DFT results

Crystal & Space group & Method & Result \\
\hline
ordered Hf$_{0.5}$Zr$_{0.5}$O$_{2}$ & I4$_{1}$/a, No. 88 & r2SCAN & ω$_{LO}$,max 735 cm⁻¹ \\
Na2Ho2B2TeO10 & P21/c & r2SCAN & ν of the strongest IR band 1379 cm⁻¹; integrated IR intensity (strongest peak) 2890 km/mol; summed IR intensity ΣI_IR 12595 km/mol; ω$_{LO}$,max 1466 cm⁻¹ \\